* monoclinic Bi₃PS₃ (space group P2₁/m, #11): PBEsol+D3(BJ) (remark: doubtful: it includes the strain energy of another functional's geometry) formation energy per atom -0.3 eV atom⁻¹
* monoclinic Ga₄TeSeS₂ (space group Pm, #6), ultrathin sheet, 1-layer slab: r²SCAN+D3(BJ) formation energy per atom -0.6 eV atom⁻¹
* orthorhombic TiAl₂ (space group Pmmn, #59): GGA-PBEsol formation energy per atom -0.2 eV atom⁻¹
* monoclinic Ni₂Al₅ (space group C2/c, #15): GGA-PBEsol formation energy per atom -0.4 eV atom⁻¹